Computed values

crystal & space group & system & theory & result \\
\hline
Ti3HfC2N2 & P4mm & (110) facet, t_film = 4.4 Å & r²SCAN & surface energy 1.65 J/m² \\
Ag2Ba & P6/mmm & (11-20) facet, t_film = 12.0 Å & HSE12 & density of states within about 0.2 eV of the Fermi level 0.287 states/eV per atom \\